Calculated properties

Within r²SCAN, Cr₂Ge₂Np (space group Immm, orthorhombic) is found to have a mean Bader basin volume (Np) of 21.7 Å³, a mean Bader basin volume (Cr) of 13.8 Å³ and a mean Bader basin volume (Ge) of 21.3 Å³.